Q: What does HSE06 give for Sn at the Ge position (SnGe) in zinc blende GeSi (#216) (ordered structure, neutral charge state)?
A: The Sn self-force constant (same in all directions) is 12.8 eV/Å².

Q: What does HSE06-D3(BJ)//r2SCAN+rVV10 give for the reaction O-HfBr3* + H → O-HfBr2* + HBr (ligand's removal by a hydrogen atom; following O-H* + HfBr4 → O-HfBr3* + HBr; the grafted Hf is bonded to one O and one OH of the surface) on α-cristobalite SiO$_{2}$(101) with 4.9 single Si-OH groups per nm² (surface supercell of 1.63 nm²) (remark: not checked against measurements)?
A: The adsorption energy before reaction (negative if bound) is -0.05 eV, the reaction energy with both reactants and products at infinite separation is 0.76 eV, the ΔE$_{rxn}$ from the separated reactants to the adsorbed products, prior to desorption is 0.34 eV and the product desorption energy is 0.42 eV.

Q: What does scalar-relativistic r2SCAN give for a single gas-phase pair of neutral Fe and Nb atoms (head-on impact, CM-frame energies, lowest electronic state obtained) (remark: not checked against measurements)?
A: The r$_{min}$(E = 1000 eV) is 0.594 Å and the r$_{min}$(E = 3000 eV) is 0.413 Å.

Task: estimate the rev-vdW-DF2 result for the reaction CH3NH* → CH2NH* + H* on Ni/Si-terminated NiSi(111) (remark: the barrier may be too low, as DFT didn't follow the whole path).
Answer: breaking C-H bond distance at the TS 1.85 Å, imaginary frequency of the transition state (magnitude, rigid slab) 390 cm^-1, transition-state net Bader charge of the adsorbate -0.81 e and zero-point energy correction to the forward activation energy -0.12 eV

Task: estimate the r²SCAN result for a Zn atom (bonded to 3 O and 1 H; to 4 O without the defect; 1.69 Å from the defect) at an O vacancy holding one H (charge -1; as H on metal; the missing O was bonded to 1 In and 3 Zn; nearest metals In at 1.9 Å, Zn at 1.9 Å, Zn at 2.3 Å, Zn at 2.4 Å and Zn at 3.6 Å) in amorphous In-Zn-O with In:Zn = 1:2 (remark: not checked against measurements; a learned potential made the glass; it may ionize in a larger cell; metals trap two of the electrons, and in HSE06 such forms are almost never as stable as charge +1; without the cell's charged background, about 0.2 eV higher per unit of positive charge; with the core hole its sign may differ).
Answer: initial-state Zn 1s core-level binding energy shift relative to the Zn average in the defect-free film 0.51 eV and Zn 1s BE shift (initial state only, same atom, defective minus pristine) 0.46 eV

Q: What does rev-vdW-DF2 give for the reaction N2O* → NO* + N* on Ru(0001) precovered with 1.9 (EtCp) per nm² (1.59 nm² cell)?
A: The N–N distance at the transition state (breaking bond) is 1.70 Å, the imaginary frequency of the transition state (magnitude, rigid slab) is 321 cm^-1, the transition-state net Bader charge of the adsorbate is -1.35 e and the zero-point energy correction to the forward activation energy is -0.02 eV.

Q: What does r²SCAN give for an O atom (neighbours Zn at 1.99 Å (which has 4 O), In at 2.14 Å (5 O), In at 2.30 Å (5 O), In at 2.39 Å (4 O); 2.97 Å from the defect) at an O vacancy (charge 0; the missing O was bonded to 3 In and 1 Zn; nearest metals Zn at 1.5 Å, In at 2.0 Å, In at 2.4 Å, In at 2.7 Å and In at 3.4 Å) in amorphous In-Ga-Zn-O (In:Ga:Zn = 3:1:2) (remark: not checked against measurements; a learned potential made the glass; includes a lasting rearrangement of the glass; with the core hole its sign may differ)?
A: The initial-state O 1s core-level binding energy shift relative to the O average in the defect-free film is -0.14 eV and the O 1s BE shift (initial state only, same atom, defective minus pristine) is 0.42 eV.

Task: estimate the ωB97M-V//PBE0-D3(BJ) result for the gas-phase reaction WOCl4 + HF → WOFCl3 + HCl (remark: not checked against measurements; the barrier from the reactants' complex may be much higher).
Answer: Δ‡H (one step, 298 K, from separated reactants) 21.4 kJ/mol, Gibbs free energy of activation at 298 K and 1 bar (one step, relative to separated reactants) 64 kJ/mol, Gibbs free energy of activation at 500 K and 1 bar (one step, relative to separated reactants) 93 kJ/mol and Gibbs free energy of activation at 700 K and 1 bar (one step, relative to separated reactants) 122 kJ/mol

Q: What does ωB97X-D3(BJ) give for the transition structure for MoHClI$_{4}$ formation from MoI$_{4}$ and HCl by gas-phase oxidative addition (S = 0 pathway)?
A: The absolute value of the imaginary frequency is 590 cm^-1 and the q$_{Hirshfeld}$ (first reactant fragment) is 0.14 e.

Q: What does HSE06 on r2SCAN geometries give for an In atom (neighbours O at 2.05, 2.15, 2.17 and 2.21 Å; H at 1.81 Å; nearest metal Zn at 3.20 Å; 1.81 Å from the defect) at an O vacancy holding one H (charge +1; as H on metal; the missing O was bonded to 2 In and 1 Zn; nearest metals In at 1.9 Å, In at 2.0 Å, In at 3.2 Å, Zn at 3.4 Å and In at 3.4 Å) in reduced-density amorphous InGaZnO$_{4}$ (ρ = 5.53 g cm⁻³) (remark: such values missed their lab check, which had only other elements; a learned potential made the glass; includes a lasting rearrangement of the glass)?
A: The ¹¹⁵In NMR quadrupolar coupling parameter C_Q is -191 MHz and the EFG tensor asymmetry is 0.36.

Task: estimate the harmonic transition-state theory on optB88-vdW//rev-vdW-DF2 result for the reaction cyclo[CH2CH2CH2CHCH]* → cyclo[CH2CH2CHCHCH]* + H* on Si-terminated NiSi2(111) (remark: the same calculation in rev-vdW-DF2 missed its lab check on barriers).
Answer: lg(k$_{fwd}$/s⁻¹) at 200 °C 3.9, lg(k$_{fwd}$/s⁻¹) at 300 °C 5.6, lg(k$_{fwd}$/s⁻¹) at 400 °C 6.9, log10 of the backward rate constant in site⁻¹ s⁻¹ at 300 °C and unit coverages 6.5 and base-10 logarithm of the reactive sticking coefficient at 300 °C -2.0

Task: estimate the B2GP-PLYP-D3(BJ)//ωB97X-D3(BJ) result for gaseous ZnMe(OEt) (name: ethoxo(methyl)zinc) (remark: not checked against measurements).
Answer: vertical ionization energy 9.39 eV and adiabatic IP 9.00 eV